r²SCAN+rVV10 run on a shorted capacitor of wurtzite Al0.67Sc0.33N (0001) between Al(111) electrodes, 8 cation planes thick, ordered alloy with zigzag chains of the rarer cation, fcc Al strained to fit the film, abrupt single-domain model, polarized from bottom to top, with one N vacancy in the outermost layer at the bottom interface, one per 55 Å², neutral cell (remark: not checked against measurements; an electrode reconstructed) finished: d(vacancy–nearest Sc) after relaxation = 2.16 Å, d(vacancy–nearest N) after relaxation = 2.92 Å, d(vacancy–nearest Al) after relaxation = 1.77 Å